[r²SCAN+rVV10] wurtzite Zn0.67Mg0.33O with Ti on 2.08% of the cation sites and compensating vacancies on 2.08% of the cation sites, stress-free, one quasi-random Zn30Mg16TiO48 cell (remark: this method missed its lab check): ion-clamped dielectric constant perpendicular to c = 3.64, ε_∞ parallel to c = 3.72
[PBEsol ΔSCF on HSE06 geometries] SiO2 on Si(001), O atom (bonded to 2 Si at 1.62 to 1.63 Å with an angle of 148°; 2.0 Å from the defect's centre; 0.7 Å into the Si from the interface) at a Si dangling bond (backed by two Si and one O) with added F (charge 0; 0.7 Å into the Si from the interface) in a stack (remark: atoms' shifts narrowly missed their lab check; one small model of the interface; includes this model's interface dipole): ΔBE(O 1s) vs. the interior mean of defect-free amorphous SiO2 = -1.28 eV, initial-state O 1s CLS vs. the mean line of the defect-free a-SiO2 interior = 0.04 eV, O 1s CLS, screening part (ref. mean line inside defect-free a-SiO2) = -1.32 eV
[DD-PBE0 on HSE06 geometries] monoclinic HfO2 [P21/c], Ru interstitial, charge +1, spin 1/2, about Ci symmetry, nucleus: O with 4 Hf at 2.15 to 2.28 Å, 2.67 Å from the atom with the most spin, mean of 2 alike: ¹⁷O Fermi contact term = -43.5 MHz, ¹⁷O dipolar hyperfine coupling T (A∥ = a_iso + 2T) = -8.07 MHz, ∫(ρ↑ − ρ↓) dV over the atom's Voronoi cell = 0.060 electrons
[harmonic transition-state theory on RPBE//rev-vdW-DF2] the reaction CH2OH* → CHOH* + H* on Si-terminated Mo3Si(110): log10 of the forward rate coefficient in s⁻¹ at 200 °C = 4.7, log10 of the forward rate coefficient in s⁻¹ at 300 °C = 6.2, log10 of the forward rate coefficient in s⁻¹ at 400 °C = 7.3, log10 of the reverse rate constant in s⁻¹ at 300 °C, per site at unit coverages = 12.0
[r²SCAN+rVV10] one Cu atom on free-standing monolayer h-BN with a four-atom hole (one N and its three neighbours) (remark: not checked against measurements; the atom falls into the opening, which then holds it; leaving the opening costs more): out-of-plane migration barrier through the layer from the landing site = 0.00 eV
[LAK + Boltzmann transport with a constant mean free path] CsGa7 [R-3m], r2SCAN structure (remark: the same calculation in r2SCAN missed its lab check; a component's sign depends on the scattering that is assumed; so anisotropic that a polycrystal's value can lie far from the mean): normal Hall coefficient at 295 K (low field along a, negative for n-type conduction) = -87.4 ×10⁻¹⁰ m³/C, ordinary part of the weak-field Hall coefficient at 295 K for H//c (R_H < 0 if electron-like) = -17.9 ×10⁻¹⁰ m³/C, ordinary R_H at 295 K (low-field limit, directional average, negative if electron-like) = -64.2 ×10⁻¹⁰ m³/C
[harmonic transition-state theory on RPBE//rev-vdW-DF2] the reaction Si3H8* → SiH3SiHSiH3* + H* on Si-terminated tetragonal MoSi2(112) precovered with 12.1 O per nm², 1.24 nm² cell (remark: the surface itself rearranges; the layer has a lower arrangement that the search missed; may include a further rebuilding of the surface; the reactant is unbound in this method, so this means little): log10 of the forward rate coefficient in s⁻¹ at 200 °C = 0.7, log10 of the forward rate coefficient in s⁻¹ at 300 °C = 2.8, log10 of the forward rate coefficient in s⁻¹ at 400 °C = 4.3
[LC-ωPBE-D3(BJ)/SMD//B3LYP-D4] H3PO4-mediated Si–N bond hydrolysis in Si(OH)3–NHBH2 (SiBN cluster model) in water, 1 M etchant, +3 explicit H2O, direct reaction, no adduct formed (remark: this method missed its lab check; ωB97M-V's Si-N barriers are far below those from measured etch rates): Gibbs free energy of activation ΔG‡ at 25 °C for the greatest climb from the reactants or any previously reached minimum = 95.7 kJ mol⁻¹, lg(k/s⁻¹) per bond from Eyring theory at 25 °C and c(etchant) = 1 mol/L = -4.0
[ωB97M-V//ωB97X-D3(BJ)] MoCl4 + Br⁻ channel of DEA to gaseous MoCl4Br (remark: not checked against measurements): thermochemical threshold at 0 K = -2.23 eV
[r²SCAN] InGaZnO4 [P2/m], oxygen–gallium divacancy, Ga and Zn ordered in rows, charge -1, on the O site with 2 Ga at 1.88 to 2.15 Å and 2 Zn at 1.97 Å, atom: Zn with 5 O at 1.95 to 2.11 Å, 3.0 Å from the defect: ground-state Bader charge of Zn = 1.35 e, change in Zn Bader charge relative to the perfect crystal = 0.02 e
[HSE06] wurtzite BeO [P63mc], Ge on Be's site, charge +2: d(Ge–O) for the 3 closest O atoms = 1.75 Å, harmonic germanium–oxygen stretch constant for the 3 closest oxygen atoms = 25.2 eV/Å², 4th shortest Ge–O interatomic distance = 1.76 Å, spring constant along the line from germanium to the 4th closest oxygen atom = 22.6 eV/Å²
[PBE0-D3(BJ)//ωB97X-D3(BJ)] gaseous C5Me5⁺, triplet, cation of: pentamethylcyclopentadienyl radical (remark: the singlet is spin-contaminated, so the true gap is probably about twice this): ΔE_elec(singlet − triplet) = 0.16 eV
[PBEsol ΔSCF on r²SCAN+rVV10 geometries] Si(100)-(2×1), with one OH and one H on each dimer, and every OH on the same side of the row, surface Si atom (bonded to O and 2 Si, and to O of the adsorbate; 1.5 Å below the adsorbate-free surface's top heavy atom) beside reacted MoO2Cl2 (inserted into a surface Si-Si bond), coverage 0.85 per nm² (remark: its lab check passed, but had no case like this; other products may be lower): Si 2p3/2 binding energy (referenced to the vacuum level of the adsorbate-free surface, calibrated to one measured line) = 105.28 eV, Si 2p3/2 binding energy shift relative to the substrate peak = 1.57 eV
[HSE06 ΔSCF on r²SCAN geometries] amorphous InGaO_x (In/Ga = 2/1), In atom (neighbours O at 2.16, 2.20, 2.24, 2.24 and 2.27 Å; H at 1.90 Å; nearest metal In at 3.27 Å; 1.9 Å from the defect) at an O vacancy holding two H (charge +2; as one H on metal and a hydroxyl; the missing O was bonded to 4 In; nearest metals In at 2.1 Å, In at 2.2 Å, In at 2.3 Å, In at 2.6 Å and In at 3.6 Å) (remark: not checked against measurements; a learned potential made the glass; without the cell's charged background, about 0.2 eV higher per unit of positive charge): core-electron binding energy shift ΔCEBE of In 3d from the In mean in the defect-free film = 0.08 eV
[r²SCAN-D4//ωB97X-D3(BJ)] gas-phase ion-pair formation e⁻ + TaF5(py) → TaF4(py)⁺ + F⁻ + e⁻, py: pyridine (remark: not checked against measurements): thermochemical threshold at 0 K = 9.02 eV
[r²SCAN] amorphous 3:2:1 indium-gallium-zinc oxide, In atom (neighbours O at 2.08, 2.09, 2.13, 2.33 and 2.49 Å; nearest metal In at 3.18 Å; 2.14 Å from the defect) with the most spin in its sphere at an O vacancy (charge +1; the missing O was bonded to 3 In; nearest metals In at 2.1 Å, In at 2.4 Å, In at 3.2 Å, In at 3.3 Å and Ga at 3.5 Å) (remark: a learned potential made the glass; it may ionize in a larger cell; this form is never the stable one in HSE06): atomic s spin population ρ_s in the PAW sphere = 0.070 electrons, spin-up minus spin-down p occupancy of the atom's PAW sphere = 0.039 electrons, net spin of d character in the atom's projector augmented-wave sphere = 0.002 electrons
[r²SCAN+rVV10] gadolinium- and cerium-doped Pca2_1 Hf0.5Zr0.5O2 with the two dopants on 12.5% and 6.25% of the cation sites respectively and 3.12% of the O sites vacant for charge compensation, fully relaxed (zero stress), one Hf13Zr13Gd4Ce2O62 SQS realization, single ferroelectric domain, Voigt axes 1 ∥ long lattice vector and 3 ∥ P counted from fluorite (remark: not checked against measurements; the polar phase is strongly distorted; a more distorted form of the stress-free polar phase is lower; functionals disagree widely): piezoelectric coefficient e33 = -1.20 C/m²
[RPBE on r²SCAN geometries] rearranged form of amorphous SiO2 with F, one impact of a neutral 5 eV F atom, incident along the normal, aimed at a point 0.1 Å from the highest Si atom, on a line that passes 0.89 Å from F 0.8 Å above the top and 0.10 Å from Si 0.4 Å below the top, slab at 0 K, at the moment of the greatest force on the projectile (remark: not checked against measurements; one trajectory, not a mean; a learned potential made the glass): potential energy referenced to the undisturbed surface and a distant projectile = 1.78 eV
[rev-vdW-DF2] NH3* + F* -> NH2* + HF* on W (110): r(N···H) of the scissile bond in the transition structure = 1.53 Å, H-F separation at the saddle point for the nascent bond = 1.04 Å, rigid-slab imaginary frequency at the first-order saddle point, given as a positive number = 245 cm-1, net charge on the adsorbate at the saddle point (Bader partitioning) = -0.63 e, zero-point energy correction to the forward activation energy = -0.10 eV
[HSE06 + Boltzmann transport with a constant mean free path] La3Ni2B2N3 [I4/mmm], r2SCAN structure (remark: the same calculation in r2SCAN missed its lab check; so anisotropic that a polycrystal's value can lie far from the mean): Hall carrier density at 295 K from the absolute value of the average Hall coefficient = 1.94 ×10²² cm⁻³, Hall mobility per nm of mean free path at 295 K = 2.12 cm² V⁻¹ s⁻¹
[scalar-relativistic PBE0] single gas-phase pair of neutral Fe and Rh atoms, lowest electronic state obtained, classical binary collision, repulsive part of the potential only, energy in the centre-of-mass frame (remark: not checked against measurements): MTCS at 100 eV = 3.68 Å², MTCS at 300 eV = 2.39 Å², MTCS at 1000 eV = 1.37 Å², MTCS at 3000 eV = 0.737 Å²
[GGA-PBEsol] C [Fd-3m], interstitial F, in the lowest form on its migration path (remark: depends on the cell's size; a rival form or path lies close; the same calculation in r2SCAN missed its lab check): relaxation volume for q = -1, E_F at the VBM = 12.7 Å^3, ΔV_rel (q = -1, E_F = E_C) = 11.9 Å^3
[rev-vdW-DF2//PBE0-D3(BJ)] gas-phase reaction SiH3N(C(CH3)(NCH(CH3)2))(CH(CH3)2) → SiH3N(C(CH3)(NCHCH3))(CH(CH3)2) + CH3 (remark: not checked against measurements): enthalpy of reaction at 298 K = 295.3 kJ mol⁻¹
[PBEsol in Quantum ESPRESSO on r²SCAN+rVV10 geometries] shorted thin-film capacitor of wurtzite-structured Al0.67Sc0.33N(0001) with Nb-terminated NbN(111) as top and bottom electrodes, single-domain film of 8 cation layers, zigzag-chain ordering of the minority cation, abrupt interfaces, rocksalt NbN coherently strained to the film (remark: not checked against measurements; the electrode is strained by up to 5.0%; a band edge may be pinned at the Fermi level): E_⊥ in the film (normal to the film plane, negative if opposing P) = -3.4 MV/cm